Calculated properties

| Formula | Symmetry | Theory | Cell volume per atom [A^3/atom] |
|---|---|---|---|
| Li2CdI4 | I-4 | r2SCAN+rVV10 | 35.6 |